DFT results

Zr₃PtNi₂Ga₃ (P6̄2c) by DFT (PBE) → E_form -0.74 eV atom⁻¹
Zn₇S₆Se (Imm2) by LAK (remark: doubtful: it includes the strain energy of another functional's geometry) → E_form -1.08 eV atom⁻¹
Co₅Ni₃Al₁₈ (Cm) by DFT (PBE) → E_form -0.48 eV atom⁻¹
Au₂Cu₂InSb (I4mm) by DFT (PBE) (remark: doubtful: it includes the strain energy of another functional's geometry) → E_form -0.06 eV atom⁻¹
WSeTe (P3̄m1) by DFT (r2SCAN) (remark: doubtful: it includes the strain energy of another functional's geometry) → E_form -0.31 eV atom⁻¹
AgAlOSe (Pmm2) by MACE-MPA-0 (machine-learned potential) (remark: doubtful: it includes the strain energy of another functional's geometry) → E_form -0.94 eV atom⁻¹
CuGaAsCl (I2₁2₁2₁) by PET-MAD-S 1.6 (machine-learned potential) → E_form -0.36 eV atom⁻¹
Sc₂LaAlO₆ (R3) by DFT (PBE) → E_form -3.28 eV atom⁻¹
Cu₃Pb (P6̄m2) by DFT (PBEsol) → E_form 0.40 eV atom⁻¹
Li₂GaPTe (P4/mmm) by DFT (PBEsol) → E_form -0.47 eV atom⁻¹
InCuO (Cmme) by SevenNet-l3i5 (machine-learned potential) (remark: doubtful: it relaxed to a cell whose proportions differ from the given one's by over 8%) → E_form -0.46 eV atom⁻¹
Al4HfZrC5 (R3m) by MACE-MPA-0 (machine-learned potential) → E_form -0.44 eV atom⁻¹
K2AuCl3 (P-3m1) by DFT (PBEsol) → E_form -1.23 eV atom⁻¹
Ca₅OTe₄ (I4/mmm) by DFT (PBEsol) → E_form -1.73 eV atom⁻¹
HfZr₂TiN₄ (Pmm2) by DFT (PBEsol) (remark: doubtful: it includes the strain energy of another functional's geometry) → E_form -1.96 eV atom⁻¹
Pb₈SSe₃Te₄ (C2/m) by PET-MAD-S 1.6 (machine-learned potential) → E_form -0.59 eV atom⁻¹
cubic magnesium germanide by DFT (PBEsol) → E_form -0.29 eV atom⁻¹; vs measured: formation enthalpy -0.3979 eV/atom (298 K)
W₂SSe₃ (P3̄m1) by DFT (PBE) (remark: doubtful: it includes the strain energy of another functional's geometry) → E_form -0.59 eV atom⁻¹
MnRuCo₂Si₂ (P3̄m1) by DFT (PBE) → E_form -0.45 eV atom⁻¹
In₂GaAl₃N₆ (P3m1) by PET-OMAD-S+D3(BJ) (machine-learned potential) → E_form -0.68 eV atom⁻¹
HfTiF8 (P2) by PET-MAD-S 1.6+D3(BJ) (machine-learned potential) → E_form -3.75 eV atom⁻¹
InGa3Te4 (P3m1) by PBE+D3(BJ) → E_form -0.29 eV atom⁻¹
3C-germanium carbide by DFT (PBE) (remark: doubtful: it includes the strain energy of another functional's geometry) → E_form 0.38 eV atom⁻¹
Cs2TlInF6 (Fm-3m) by DFT (PBE) → E_form -2.54 eV atom⁻¹